LuSi (Cmcm) by r2SCAN0 → lattice parameter a 4.145 Å, b 10.264 Å, c-axis length 3.754 Å; vs experiment: a = 4.15, c = 3.75 Å (on the paper's own axes)
zincblende AlSb by revPBE (remark: of the electrons alone, at long wavelengths) → refractive index n 3.45, linear birefringence 0.000; vs experiment: refractive index = 3.2 (optical region)
Heusler Pd2TiSn by HSEsol → net magnetic moment μ 0.00 μ_B/atom
Ti3AlC2 (P63/mmc) by LAK → enthalpy of formation -0.80 eV/atom